When a C atom (in C5H16NSi, which has no bond to the surface; bonded to 3 H and N; one of 2 alike) of reacted SiMe3(NMe2) (turned into C5H16NSi (with H from the slab, with no bond to the surface)) on α-quartz SiO2(10-10) with 7.6 vicinal silanols per nm² (coverage 0.76 per nm²) is calculated with HSE06 ΔSCF on r2SCAN+rVV10 geometries (remark: its lab check passed, but had no case like this; other products may be lower), the C 1s BE (vs. E_vac of the adsorbate-free surface, one-point calibration to experiment) is 292.21 eV.